Simulation summary

1. TiNbO4 in Cmmm, -2% isotropic strain within the (100) plane: GGA-PBEsol a 6.671 Å, unit-cell parameter b 6.625 Å, c 2.895 Å, theoretical density 5.315 g/cm3, mean distance to the closest neighbouring atom 1.952 Å, shortest center-to-vertex distance in the Ti coordination polyhedron 1.927 Å
2. ordered Zn0.5Cd0.5Ga2O4 in F-43m, -4.5% isotropic strain within the (001) plane: SevenNet-l3i5 (machine-learned potential) strain energy E_s 24.85 meV per atom, average in-plane stress (σ_xx + σ_yy)/2 (tensile > 0) -8.051 GPa
3. PtSiCSn in P3m1, +0.75% isotropic strain within the (0001) plane: optB88-vdW average volume per atom 17 Å3/atom
4. ordered Hf0.5Zr0.5O2 in P-4m2, -1% [001] uniaxial strain: GW (G0W0 from PBE) calculated direct band gap 5.859 eV
5. VTaSi2 in Pmmm: PET-MAD-S 1.6 (machine-learned potential) E_f -0.2 eV/atom
6. TiHf2NbO8 in Pmmm: SCAN (remark: doubtful) density of states within about 0.4 eV of the Fermi energy 0.233 states/eV per atom, degree of spin polarisation around E_F 37.74 %
7. Bi2CoAlO6 in R3: HSE calculated energy band gap 3.0 eV
8. SnPtS2Se2, sheet, strained +2.4% along both in-plane axes: GLLB-SC calculated energy band gap 1.8 eV